[MACE-MPA-0 (machine-learned potential)] FeCuPdNi in Pmm2: lowest ω_opt(Γ) (< 0 if imaginary) = 86.06 cm^-1
[SevenNet-l3i5 (machine-learned potential)] wurtzite CdO in P63mc: lowest ω_opt(Γ) (< 0 if imaginary) = 58.33 cm^-1
[SevenNet-0 (machine-learned potential)] VHfO4 in R-3m, rhombohedral: lowest ω_opt(Γ) (< 0 if imaginary) = 115.7 cm^-1
[PET-OMAD-S (machine-learned potential)] Ta4GeC3 in P-43m, +1.5% uniaxial strain along [001]: lowest ω_opt(Γ) (< 0 if imaginary) = -76.45 cm^-1